DFT results

Q: What does r²SCAN+U give for Co2PtO5 (space group C2/c)?
A: The rigidity modulus is 79 GPa and the Young's modulus is 210 GPa.

Task: estimate the DFT (PBEsol) result for Pa2Ru3Si (space group R-3m).
Answer: mean atomic volume 16.7 Å³/atom

Task: estimate the r2SCAN meta-GGA result for Fe7PtN (space group I-4m2).
Answer: maximum atomic magnetic moment μ_max 3.04 Bohr magnetons, volume magnetization μ0M 2.26 T, absolute DOS spin polarization at EF 53 % and FM stabilisation energy against the most favourable competing order 111 meV per magnetic atom

Task: estimate the a study of an altermagnet's splitting in HSE06 (with r²SCAN+rVV10's k-mesh correction) result for RbLiMn2P2 (space group P4mm) (remark: from a coarse k-mesh).
Answer: HSE06 mean altermagnetic band splitting 0.097 eV

Q: What does r2SCAN meta-GGA give for BaAgSF (space group P4/nmm)?
A: The density ρ is 5.83 g/cm^3, the E_compound − E_competing phases is -36 meV atom⁻¹ and the E_coh is 4.46 eV/atom.

Q: What does DFT (PBE) give for MgFe6Ge4 (space group R-3m)?
A: The formation energy is -0.11 eV/atom.

Task: estimate the r2SCAN meta-GGA result for BaCu5Ge3 (space group Cmcm).
Answer: formation energy -0.20 eV/atom

Q: What does DD-r²SCANH with spin-orbit coupling give for gamma-CsPbI3 (space group Pnma)?
A: The energy by which the lowest direct gap exceeds the band gap with the DD-r2SCANH functional is 0.00 eV.

Task: estimate the r²SCAN+rVV10 result for CsCl-type cesium bromide (space group Pm-3m).
Answer: rigidity modulus 11 GPa and Young's modulus 28 GPa
In the lab, CsBr (Pm-3m) shows a shear modulus of 8.6 GPa and a Young's modulus of 22 GPa.

Task: estimate the r2SCAN meta-GGA result for ScMoRe (space group Imma).
Answer: density ρ 10.28 g/cm^3, E_coh 5.93 eV/atom and density of states at the Fermi level 0.58 per eV per atom

Q: What does r2SCAN meta-GGA give for UOsB4 (space group Cmmm)?
A: The net magnetic moment μ is 0.00 μB/atom.

Q: What does r²SCAN+rVV10 give for tetraindium triselenide (In4Se3) (space group Pnnm)?
A: The mean atomic volume is 27.7 Å³/atom.

Task: estimate the r2SCAN meta-GGA result for K3LaBi2 (space group Ibam).
Answer: density ρ 3.89 g/cm^3, E_compound − E_competing phases 74 meV atom⁻¹ and E_coh 2.55 eV/atom

Task: estimate the DFT (PBE) result for CeSmAl2O6 (space group Pmc21) (remark: 4f moments left out).
Answer: net magnetic moment μ 0.10 μB/atom

Task: estimate the HSE06 hybrid DFT result for Ba6AsN3 (space group P63/m).
Answer: calculated direct band gap 0.54 eV

Task: estimate the r²SCAN+rVV10 result for KPbCl5 (space group R32).
Answer: density ρ 3.54 g/cm^3, E_compound − E_competing phases 69 meV atom⁻¹ and E_coh 2.81 eV/atom

Task: estimate the DFT (PBE) result for HfTa2VO6 (space group P1) (ISPIN = 1).
Answer: mean atomic volume 13.6 Å³/atom

Task: estimate the r²SCAN+U result for FeCl2F (space group Fddd).
Answer: mean atomic volume 22.1 Å³/atom

Task: estimate the HSE06 under pressure (with r²SCAN's cells and pressures) result for CsAu3S2 (space group P-3m1).
Answer: HSE06 minimum direct gap deformation potential dE_g^dir/d ln V 4.12 eV

Task: estimate the r2SCAN meta-GGA result for LaCo4Ni (space group P-6m2).
Answer: mean atomic volume 14.5 Å³/atom

Q: What does r2SCAN meta-GGA give for BaCuP (space group P63/mmc)?
A: The formation energy is -0.89 eV/atom.

Q: What does DFT (PBE) give for Mn2FeF6 (space group P-31m)?
A: The calculated direct band gap is 0.21 eV.

Task: estimate the r2SCAN meta-GGA result for CsBiO2 (space group P21/c).
Answer: density ρ 6.62 g/cm^3, E_compound − E_competing phases 44 meV atom⁻¹ and E_coh 3.57 eV/atom

Q: What does r2SCAN meta-GGA give for SrFe2N3 (space group P21/c)?
A: The density ρ is 4.47 g/cm^3, the E_compound − E_competing phases is 126 meV atom⁻¹ and the E_coh is 4.57 eV/atom.